First-principles data

At the r²SCAN level, Ti₅Ru₆As [Immm, no. 71] shows a mean Bader charge (Ti) of 1.44 e, a mean Bader charge (Ru) of -1.15 e and a mean Bader charge (As) of -0.32 e.
According to r2SCAN+U, FrMoF₆ [Immm, no. 71] has a mean Bader charge (Fr) of 0.99 e, a mean Bader charge (Mo) of 3.01 e and a mean Bader charge (F) of -0.67 e.
At the r²SCAN level, Ca2AuSi2 [C2/m] shows a mean Bader charge (Ca) of 1.40 e, a mean Bader charge (Au) of -1.32 e and a mean Bader charge (Si) of -0.74 e.
According to r2SCAN+rVV10, C₇H₆FNO [P2₁/c, no. 14] has a mean Bader charge (C) of 0.28 e, a mean Bader charge (H) of 0.22 e, a mean Bader charge (O) of -1.27 e, a mean Bader charge (N) of -1.36 e and a mean Bader charge (F) of -0.69 e.
At the r2SCAN+rVV10 level, CsRbCu₂Se₂ [P2₁/m, no. 11] shows a mean Bader charge (Cs) of 0.78 e, a mean Bader charge (Rb) of 0.80 e, a mean Bader charge (Cu) of 0.16 e and a mean Bader charge (Se) of -0.95 e.
According to r²SCAN, AlZr3N2 [P63/mmc] has a mean Bader charge (Al) of -0.95 e, a mean Bader charge (Zr) of 1.61 e and a mean Bader charge (N) of -1.94 e.
At the r²SCAN level, La₂Ta₃Si₄ [P2₁/c, no. 14] shows a mean Bader charge (La) of 1.27 e, a mean Bader charge (Ta) of 0.78 e and a mean Bader charge (Si) of -1.22 e.
According to r²SCAN, Sr₃CoN₃ [P6₃/m, no. 176] has a mean Bader charge (Sr) of 1.42 e, a mean Bader charge (Co) of 0.74 e and a mean Bader charge (N) of -1.67 e.